Computed values

FeCo3Ga2 in No. 123 by PET-OMat-S (machine-learned potential) => lowest zone-center optical phonon frequency (negative if imaginary) 126.5 1/cm
V2AlN in P63/mmc by PBEsol => lowest zone-center optical phonon frequency (negative if imaginary) 105.2 1/cm
Mg2MnPd3 in No. 164 by r2SCAN (remark: not the ground state) => lowest zone-center optical phonon frequency (negative if imaginary) 63.37 1/cm
Co2AgCu in No. 139 by MACE-MPA-0 (machine-learned potential) => lowest zone-center optical phonon frequency (negative if imaginary) 87.07 1/cm
BaPdZn2 in No. 160 by MACE-MPA-0 (machine-learned potential) => lowest zone-center optical phonon frequency (negative if imaginary) 43.33 1/cm
MgNi2Si2 in I4/mmm by MACE-MPA-0 (machine-learned potential) => lowest zone-center optical phonon frequency (negative if imaginary) 125.5 1/cm
Pd5Ni7 in No. 12 by MACE-MPA-0 (machine-learned potential) => lowest zone-center optical phonon frequency (negative if imaginary) 63.31 1/cm
In3Al2PSb4 in No. 8 by PBEsol => lowest zone-center optical phonon frequency (negative if imaginary) 34.84 1/cm
TaRuFeAl in No. 216 by PBEsol => lowest zone-center optical phonon frequency (negative if imaginary) 189.8 1/cm
Ti3Pd2 in No. 123 by MACE-MPA-0 (machine-learned potential) => lowest zone-center optical phonon frequency (negative if imaginary) 49.07 1/cm
Y6Ru5Ag in Immm by PBEsol => lowest zone-center optical phonon frequency (negative if imaginary) 81.03 1/cm
TiRh5Ga4 in No. 123 by PBEsol => lowest zone-center optical phonon frequency (negative if imaginary) 52.53 1/cm
Mg2YIn3 in No. 65 by PET-OMAD-S (machine-learned potential) => lowest zone-center optical phonon frequency (negative if imaginary) 79.14 1/cm
Pd5Ni in No. 155 by PBEsol => lowest zone-center optical phonon frequency (negative if imaginary) 77.49 1/cm
Fe4Co3PtNi2 in No. 99 by MACE-MPA-0 (machine-learned potential) => lowest zone-center optical phonon frequency (negative if imaginary) 70.86 1/cm
Hf2GeN in No. 194 by PET-MAD-S 1.6 (machine-learned potential) => lowest zone-center optical phonon frequency (negative if imaginary) 74.05 1/cm
Co2PdAl3 in P4/mmm by SevenNet-l3i5 (machine-learned potential) => lowest zone-center optical phonon frequency (negative if imaginary) 82.88 1/cm
CdHg4Se3Te2 in No. 44 by Stillinger-Weber (force field) => lowest zone-center optical phonon frequency (negative if imaginary) 33.85 1/cm
K2HfH6 in No. 189 by PET-OMAD-S (machine-learned potential) => lowest zone-center optical phonon frequency (negative if imaginary) 92.46 1/cm
FrSnAs in No. 186 by PBEsol => lowest zone-center optical phonon frequency (negative if imaginary) 28.56 1/cm
Ag2SnTe3 in No. 36 by PET-OMat-S (machine-learned potential) => lowest zone-center optical phonon frequency (negative if imaginary) 19.54 1/cm
BaLaAu2Sn2 in P-3m1 by PBEsol => lowest zone-center optical phonon frequency (negative if imaginary) -25.27 1/cm
LaYO4 in No. 8 by MACE-MPA-0 (machine-learned potential) => lowest zone-center optical phonon frequency (negative if imaginary) 104.5 1/cm
Y5RhPd4 in No. 123 by PBEsol => lowest zone-center optical phonon frequency (negative if imaginary) 38.44 1/cm
CuBiO3 in No. 14 by MACE-MPA-0 (machine-learned potential) => lowest zone-center optical phonon frequency (negative if imaginary) 45.69 1/cm
Hg3S2Se in Cmc21 by PET-MAD-S 1.6 (machine-learned potential) => lowest zone-center optical phonon frequency (negative if imaginary) 20.06 1/cm
TiNi2Al5 in No. 139 by PBEsol => lowest zone-center optical phonon frequency (negative if imaginary) 174.6 1/cm
Ni2Cu4Al in No. 160 by PET-OMat-S (machine-learned potential) => lowest zone-center optical phonon frequency (negative if imaginary) 55.88 1/cm
Ca3InGa in No. 63 by MACE-MPA-0 (machine-learned potential) => lowest zone-center optical phonon frequency (negative if imaginary) 27.53 1/cm
WMo4S10 in No. 8 by PET-OMat-S+D3(BJ) (machine-learned potential) => lowest zone-center optical phonon frequency (negative if imaginary) 70.02 1/cm
MgFeIr2 in No. 225 by r2SCAN => lowest zone-center optical phonon frequency (negative if imaginary) 148.0 1/cm
Pt7Ni4 in No. 2 by r2SCAN (remark: doubtful) => lowest zone-center optical phonon frequency (negative if imaginary) 67.07 1/cm